First-principles data

Ti2TcGa (No. 225); r²SCAN; volume per atom 15.1 Å³/atom